Computed values

Formula  Space group  System  Functional  Remark  Result
CSi  P6<sub>3</sub>mc  N_C at a 90° C-core Shockley partial on the (0001) basal plane, 4H polytype, Burgers vector 1/3⟨1-100⟩, line along ⟨11-20⟩, glide plane (0001), core structure: glide set, with the single-period reconstruction, one defect per 12.3 Å of line  r2SCAN  this method missed its lab check in Si; the clean core has a lower form, which was corrected for  binding energy to the dislocation (positive if they attract, charge +1) 0.53 eV
Mo  Im-3m  V randomly substituted for Mo, 25.0 per 100 lattice sites  PBEsol  -  density 9.61 g/cm³; volume change from the perfect crystal with as many sites (uncertain by 0.5 points or more) -3.8 %
reaction Ru(C6H6)(chd)* → Ru(chd)* + C6H6* on Al-terminated RuAl(100) precovered with 22.3 Ru per nm²  -  1.61 nm² cell, chd: 1,3-cyclohexadiene  harmonic transition-state theory on RPBE//rev-vdW-DF2  the saddle has no imaginary mode on a rigid slab; the program warned about an electronic state; the search may have missed a lower arrangement of the layer; an earlier saddle may be higher; may be too fast, as any rise to the separated fragments isn't counted  log10 of the reaction probability per collision from the gas (300 °C) 0.0
Al<sub>3</sub>InP<sub>4</sub>  P-43m  Na incorporated on the Al sublattice (Na<sub>Al</sub>), an ordered alloy, in the growth that favours it most, with chemical potentials relative to the elements of -0.77 eV for Na and -1.24 eV for Al  r2SCAN with HSE06 band edges  not checked against measurements  formation energy with Fermi level at valence band top (charge +1) 2.77 eV; formation energy with Fermi level at valence band top (charge 0) 3.03 eV; formation energy with Fermi level at valence band top (charge -2) 4.91 eV; formation energy with Fermi level in mid gap 2.51 eV
amorphous In-Ga-Zn oxide (In:Ga:Zn = 3:1:1)  -  O atom (bonded to 1 In, 1 Ga and 1 Zn; 1.72 Å from the defect) at interstitial H (charge -1; as a hydroxyl; nearest metals Ga at 2.4 Å, In at 2.5 Å, In at 2.6 Å, Ga at 2.9 Å and In at 3.1 Å)  r2SCAN  such values missed their lab check; a learned potential made the glass; it may ionize in a larger cell; metals trap two of the electrons, and in HSE06 such forms are almost never as stable as charge +1; includes a lasting rearrangement of the glass  quadrupole coupling C_Q of ¹⁷O 5.05 MHz; field-gradient asymmetry η 0.82
B<sub>2</sub>Zr  P6/mmm  rhodium impurity atoms dissolved, rich limits set by the pure elements or spontaneous vacancies, ignoring other compounds  optB86b-vdW on r2SCAN geometries  the same calculation in r2SCAN missed its lab check; may not be converged with the cell's size; this route is in doubt  equilibrium activation energy of diffusion by Zr vacancies, from its most stable site (Zr-rich) 11.65 eV; equilibrium activation energy of diffusion by Zr vacancies, from its most stable site (B-rich) 6.43 eV
α-cristobalite SiO<sub>2</sub>(101) surface with 4.9 single silanol groups per nm²  -  band of the bend of OH bonded to Si (mixed with the Si-O stretch of OH bonded to Si; 2 modes per cell) at the reacting site before the step O-HfBr3* + NH3 → O-HfBr2(NH2)* + HBr (earlier: HfBr4 binds at O-H and loses Br as HBr), 1.6 nm² cell  r2SCAN+rVV10  such values missed their lab check in r2SCAN+rVV10  harmonic wavenumber of the band's lowest mode 879 cm-1; harmonic wavenumber of the band's highest mode 896 cm-1; harmonic wavenumber (as seen by a field normal to the surface) 886 cm-1; harmonic wavenumber (as seen by a field parallel to the surface) 895 cm-1
the aqueous cleavage of the Si-N bond of Si(NH2)2-NH in the ring Si(NH2)2NH(SiH2NH)3 (a cluster model of silicon nitride) by F⁻  -  3 further explicit waters, etchant at 1 mol/L, associative path  ωB97M-V/SMD//B3LYP-D4  this method missed its lab check  Gibbs energy of the reactant complex relative to the separated reactants (25 °C) 25.2 kJ/mol; Gibbs energy of the first transition state relative to the separated reactants (Si-F forms, 25 °C) 71.5 kJ/mol; Gibbs energy of the first intermediate relative to the separated reactants (adduct, 25 °C) 32.8 kJ/mol; Gibbs energy of the second transition state relative to the separated reactants (H transfer, 25 °C) 88.7 kJ/mol; Gibbs energy of the second intermediate relative to the separated reactants (adduct, 25 °C) 82.3 kJ/mol; Gibbs energy of the third intermediate relative to the separated reactants (adduct, 25 °C) 82.6 kJ/mol
Ga-Zn-O in the amorphous phase (Ga:Zn at. ratio 5:1)  -  Ga atom (bonded to 5 O; to 4 O without the defect; 2.35 Å from the defect) at interstitial H (charge +1; as a hydroxyl; nearest metals Ga at 2.3 Å, Ga at 2.4 Å, Ga at 2.7 Å, Ga at 2.9 Å and Ga at 3.1 Å)  r2SCAN  not checked against measurements; a learned potential made the glass; without the cell's charged background, about 0.2 eV higher per unit of positive charge; with the core hole its sign may differ  initial-state Ga 1s binding-energy shift (relative to its element's mean in the defect-free film) -0.13 eV; initial-state Ga 1s binding-energy shift (relative to the same atom without the defect) 0.34 eV
O<sub>4</sub>SiZr  I4<sub>1</sub>/amd  P incorporated on the Si sublattice (P<sub>Si</sub>), charge -2, spin 1/2, about C1 symmetry, nucleus: O with 1 P at 1.83 Å and 2 Zr at 2.04 to 2.09 Å, 1.83 Å from the atom with the most spin  PBEsol on HSE06 geometries  this charge is never the stable one  isotropic ¹⁷O hyperfine coupling a -103 MHz; axial ¹⁷O hyperfine coupling b (A∥ = a + 2b) -14.4 MHz; net spin on the atom (in its Voronoi cell) 0.107 electrons
periclase (MgO)  -  Na incorporated on the Mg sublattice (Na<sub>Mg</sub>), charge 0, spin 1/2, about Cs symmetry, nucleus: O with 5 Mg at 2.13 to 2.17 Å and 1 Na at 2.23 Å, with the most spin  PBEsol on HSE06 geometries  HSE06, which gave the structure, may spread the hole too far; its structure isn't quite that of the measured centre  isotropic ¹⁷O hyperfine coupling a -7.76 MHz; axial ¹⁷O hyperfine coupling b (A∥ = a + 2b) -35.8 MHz; quadrupole coupling eQVzz/h of ¹⁷O -3.66 MHz; net spin on the atom (in its Voronoi cell) 0.246 electrons
gaseous GaH2Br  -  name: bromodihydridogallium  G0W0@ωB97X-D3(BJ)//ωB97X-D3(BJ)  not checked against measurements  binding energy of occupied level 2 (counted from the highest, with levels of like energy grouped) 11.0 eV; binding energy of occupied level 3 (counted from the highest, with levels of like energy grouped) 11.8 eV; binding energy of occupied level 4 (counted from the highest, with levels of like energy grouped) 12.4 eV; binding energy of occupied level 5 (counted from the highest, with levels of like energy grouped) 15.9 eV; binding energy of occupied level 6 (counted from the highest, with levels of like energy grouped) 23.9 eV; binding energy of occupied level 7 (counted from the highest, with levels of like energy grouped) 27.2 eV
rock-salt NTi  Fm-3m  diffusion of Ti-site Mn via Ti vacancies, path: the lowest for long-range travel  PBEsol  a rival form or path lies close; not checked against measurements  lowest principal value of the saddle's elastic dipole less the ground state's orientation average (positive if it expands the crystal) 4.7 eV; middle principal value of the saddle's elastic dipole less the ground state's orientation average (positive if it expands the crystal) 14.4 eV; highest principal value of the saddle's elastic dipole less the ground state's orientation average (positive if it expands the crystal) 21.9 eV
bare Si0.5Ge0.5(100), with buckled dimers (p(2×2))  -  P atom (bonded to 3 H, and to Si of the surface) of intact adsorbed PH3, coverage 0.82 per nm²  r2SCAN+rVV10  one random arrangement of the alloy  shortest bond length P-H 1.41 Å; longest bond length P-H 1.42 Å; bond length P-Si (to the surface) 2.29 Å; height above the adsorbate-free surface's top heavy atom 1.3 Å
polar orthorhombic Hf<sub>0.5</sub>Zr<sub>0.5</sub>O<sub>2</sub> (space group 29) with cation-site Lu at 6.25% and compensating O vacancies on 1.56% of the O sublattice  -  (001) film at +2% biaxial strain, one quasi-random Hf15Zr15Lu2O63 cell, uniform polarization reversal with oxygen crossing the cation planes, through Pbcm  LDA  not checked against measurements  switching barrier 145.7 meV per formula unit; energy of the reversed state relative to the start, with the dopants left in place 3.1 meV per formula unit; spontaneous polarization (half the charge switched along c) 67.0 μC/cm²
β-ZrF<sub>4</sub>(100) slab  -  ligand transfer F* + SiCl4 → Cl* + SiFCl3, which hands Cl to a top Zr atom (originally bonded to 6 F; already with 2 Cl in place of as many F), 1.54 nm² cell  r2SCAN+rVV10  other bonds change too  zero-point correction to the reaction energy (from the separated reactants to the separated products) 0.01 eV